Computed values

Q: What does a mean-field microkinetic model on rev-vdW-DF2 (worse than guessing on published processes) give for thermal ALD of Mo on Mo(110) from Mo(C6H6)(CO)3, then O2, then NH3 (doses: 10 Pa for 2 s then 100 Pa for 10 s then 100 Pa for 10 s, with 5 s purges) (remark: this model missed its lab check; the model has no sink for the precursor's carbon, so any that stays limits growth; saturation is unsure, as dense layers rebuild the surface; no growth of Mo, with solid MoO2 favoured; that may be false, as this functional puts deposition too far uphill; the lack of growth may be false, as a ligand can't leave in the model)?
A: The net Mo GPC at 100 °C is 0.00 atoms/nm² and the net Mo GPC at 200 °C is 0.00 atoms/nm².